Simulation summary

tetragonal CuInS$_2$ (110) grown on cubic Ge (110) | r²SCAN+rVV10 | ideal work of separation 1.65 J/m^2 | shortest cross-interface distance d$_{min}$ 2.35 Å | interface dipole 0.05 eV